Calculated properties

BaCrS3 [P63/mmc], Yb substituting for Ba, 25% Yb; HSE03; density of states N(E) averaged over approximately EF ± 0.4 eV 0.432 states/eV per atom; spin polarization ratio near the Fermi energy 47.29 %; total magnetization of the cell 8.191 μ_B; max. atomic spin moment ms 2.369 μ_B
Sn3Ge4Si5 [P1], neutral Ge vacancy (site 4 of 4), 24-atom cell; optB86b-vdW; density of states N(E) averaged over approximately EF ± 0.4 eV 0.202 states/eV per atom
TaMo5 [C2/m]; PBEsol; density of states N(E) averaged over approximately EF ± 0.4 eV 0.549 states/eV per atom; polycrystalline shear modulus in the Voigt-Reuss-Hill approximation 123.8 GPa; polycrystalline Young's modulus (Hill) 322.1 GPa; νH 0.302; speed of sound (longitudinal, polycrystalline) 6.105 km s⁻¹; S-wave velocity of the polycrystalline material 3.254 km s⁻¹
V2AlN [P63/mmc], neutral V vacancy, 32-atom cell; r2SCAN+D3(BJ)-ATM; density of states N(E) averaged over approximately EF ± 0.4 eV 0.590 states/eV per atom
Sc2Ir5B4 [Fmmm], neutral B vacancy, 33-atom cell; r²SCAN; density of states N(E) averaged over approximately EF ± 0.4 eV 0.261 states/eV per atom
hexagonal TiB2, substitutional Se on the B site, 1 in 16; HSE06; density of states N(E) averaged over approximately EF ± 0.4 eV 0.231 states/eV per atom
Hf4SSeTe6 [Pm]; rVV10; density of states N(E) averaged over approximately EF ± 0.4 eV 0.386 states/eV per atom
HfZr4C2N3 [I4mm], Ti substituting for Zr (site 3 of 4), 1 in 20; BEEF-vdW; density of states N(E) averaged over approximately EF ± 0.4 eV 0.276 states/eV per atom
Mg3Pd12Al [P4/mmm]; mBEEF; density of states N(E) averaged over approximately EF ± 0.4 eV 0.802 states/eV per atom
MgScIr4Ga2 [P4/mmm], Sn substituting for Ga (site 2 of 2), 25% Sn; HSE03; density of states N(E) averaged over approximately EF ± 0.4 eV 0.116 states/eV per atom
CaCuIn2 [Cmcm]; AM05; density of states N(E) averaged over approximately EF ± 0.4 eV 0.336 states/eV per atom
Mg2AuIn [P4/mmm], Ge substituting for In, 1 in 8; HSE06; density of states N(E) averaged over approximately EF ± 0.4 eV 0.285 states/eV per atom
MnFe3Ni8 [F222], neutral Mn-on-Fe antisite (next to 12 Ni), 36-atom cell; r²SCAN; density of states N(E) averaged over approximately EF ± 0.4 eV 0.676 states/eV per atom; spin polarization ratio near the Fermi energy -56.27 %; total magnetization of the cell 53.42 μ_B; max. atomic spin moment ms 3.545 μ_B
Nb2Mn3Pt [R-3m], Ni substituting for Pt, 1 in 4; r²SCAN; density of states N(E) averaged over approximately EF ± 0.4 eV 0.937 states/eV per atom
YPd4Zn8 [C2/m]; PBEsol; density of states N(E) averaged over approximately EF ± 0.4 eV 0.436 states/eV per atom
Ni6Ag2Co3CuSn4 [Cm]; HSE06; density of states N(E) averaged over approximately EF ± 0.4 eV 0.336 states/eV per atom; spin polarization ratio near the Fermi energy -9.40 %; max. atomic spin moment ms 1.931 μ_B
PdNi7Ge2Si6 [Pm], neutral Ni-site vacancy (next to 2 Ni, 2 Pd and 6 Si), 32-atom cell; PBEsol; density of states N(E) averaged over approximately EF ± 0.4 eV 0.303 states/eV per atom
Mn2Au9Ag [P4/mmm], neutral Mn on the Au site (site 1 of 4), 24-atom cell; r²SCAN (remark: not the ground state); density of states N(E) averaged over approximately EF ± 0.4 eV 0.318 states/eV per atom; spin polarization ratio near the Fermi energy -17.89 %; total magnetization of the cell 23.02 μ_B; max. atomic spin moment ms 4.486 μ_B
Ga8Al2N4As3P3 [Pm]; mBEEF; density of states N(E) averaged over approximately EF ± 0.4 eV 0.070 states/eV per atom
BaCu2Al3 [Cmcm], substitutional Ni on the Cu site, 1 in 8; PBEsol; density of states N(E) averaged over approximately EF ± 0.4 eV 0.317 states/eV per atom
Pd9NiSn2 [P4/mmm], substitutional Cd on the Pd site (site 2 of 4), 11.1% Cd; AM05; density of states N(E) averaged over approximately EF ± 0.4 eV 0.898 states/eV per atom; spin polarization ratio near the Fermi energy -23.64 %; total magnetization of the cell 0.797 μ_B; max. atomic spin moment ms 0.537 μ_B
La2Pd2ZnSn [Pmc21]; PBEsol; density of states N(E) averaged over approximately EF ± 0.4 eV 0.618 states/eV per atom; polycrystalline shear modulus in the Voigt-Reuss-Hill approximation 21.05 GPa; polycrystalline Young's modulus (Hill) 58.31 GPa; highest zone-center phonon frequency of the computed cell 167.6 cm-1; enthalpy of mixing ΔH_mix from the Pnma end members LaPdZn and LaPdSn 15.56 meV atom⁻¹; νH 0.385
MgAu6Zn5 [C2/m], neutral C interstitial, 24-atom cell; r²SCAN; density of states N(E) averaged over approximately EF ± 0.4 eV 0.260 states/eV per atom
Pt2AgGe [C2/m]; MGGAC; density of states N(E) averaged over approximately EF ± 0.4 eV 0.320 states/eV per atom
LaAgCuGe2 [I-4m2], neutral Ag on the Cu site, 25-atom cell; HSE06; density of states N(E) averaged over approximately EF ± 0.4 eV 0.222 states/eV per atom
Pt5Cu3 [R-3m], Pd substituting for Pt (site 2 of 3), 5% Pd; HSE06; density of states N(E) averaged over approximately EF ± 0.4 eV 0.449 states/eV per atom
In3Al5P6Sb2 [Cm], neutral interstitial Cu atom, 48-atom cell; mBEEF (remark: doubtful: a label or description may not fit the structure that was computed); density of states N(E) averaged over approximately EF ± 0.4 eV 0.063 states/eV per atom
HfTiMn4 [F-43m], substitutional Mo on the Ti site, 1 in 4; N12; density of states N(E) averaged over approximately EF ± 0.4 eV 1.344 states/eV per atom; spin polarization ratio near the Fermi energy 15.18 %; total magnetization of the cell 9.92 μ_B; max. atomic spin moment ms 0.786 μ_B
AuCu5Sn6 [R-3], substitutional As on the Sn site, 1 in 12; r2SCAN+SOC; density of states N(E) averaged over approximately EF ± 0.4 eV 0.332 states/eV per atom
L12 PtNi3 [Pm-3m], substitutional Cu on the Ni site, 1 in 24; HISS (remark: doubtful: the cells may be in different spin or electronic states, so their differences needn't come from the stated change); density of states N(E) averaged over approximately EF ± 0.4 eV 0.280 states/eV per atom; spin polarization ratio near the Fermi energy -23.03 %; total magnetization of the cell 22.32 μ_B; max. atomic spin moment ms 0.997 μ_B
Hf5ZrN6 [R32]; PBEsol; density of states N(E) averaged over approximately EF ± 0.4 eV 0.249 states/eV per atom
Sr2Rh3PtGa4 [P-4m2], substitutional Sn on the Ga site (site 2 of 3), 1 in 16; HISS; density of states N(E) averaged over approximately EF ± 0.4 eV 0.289 states/eV per atom